PtCoNiSi6 in Imm2 by r2SCAN+rVV10 (remark: doubtful: it includes the strain energy of another functional's geometry) => enthalpy of formation -0.43 eV per atom
Hf-Au-Zn compound HfAuZn4 in P6/mmm by MACE-MPA-0 (machine-learned potential) => volume per atom 16.2 Å3/atom
MgCdZnSnS4 in I-4 by HSE => density ρ 3.724 g/cm³, mean distance to the closest neighbouring atom 2.452 Å, length of lattice vector a 5.962 Å, unit-cell edge length c 11.27 Å, average Sn-site bond length (4 nearest neighbors) 2.786 Å
MgZrN2 in I41/amd by BEEF-vdW => electron effective mass 0.28 m_e
scandium iron selenide (Sc6FeSe2) in P-62m by r²SCAN => D(E) averaged from about 0.2 eV below to about 0.2 eV above E_F 1.012 states/eV per atom
lead magnesium selenide (Pb3MgSe4) in R-3m by PET-OMAD-S (machine-learned potential) => K_0 51 GPa
SrMgAuSi2 in I-4m2 by GGA-PBEsol => enthalpy of formation -0.53 eV per atom
silver silicide (Ag8Si) in I4/mmm by MACE-MPA-0 (machine-learned potential) => wavenumber of the lowest-lying optical phonon at the Brillouin zone centre (negative if imaginary) 67.61 cm^-1